Calculations on the reaction O-H* + HfCl4 → O-HfCl3* + HCl at a full inhibitor layer of acetylacetone (enol) (bound by Hacac + OH* → C5H7O2* + H2O; 2.0 per nm²), less one molecule per cell, on amorphous TiO2 with 4.1 OH per nm² (1.46 nm² cell, gas at 10 Pa) with transition-state theory on rev-vdW-DF2//r2SCAN+rVV10 (remark: not checked against measurements; one patch of a glass that a learned potential made; with estimated vibrations) yield a log10 of the net rate per site in s⁻¹ at 150 °C, ignoring competing reactions of 4.0, a log10 of the net rate per site in s⁻¹ at 250 °C, ignoring competing reactions of 4.1 and a log10 of the net rate per site in s⁻¹ at 350 °C, ignoring competing reactions of 3.9.